First-principles data

TeS2 [R-3m], -2% biaxial strain in the (0001) plane / HSE06+D3 (remark: without LO-TO splitting) / highest optical phonon frequency at Γ 327 cm-1
Mg3N2 (magnesium nitride) [R-3c], at 4 GPa / GGA-PBEsol (remark: without LO-TO splitting) / highest optical phonon frequency at Γ 580 cm-1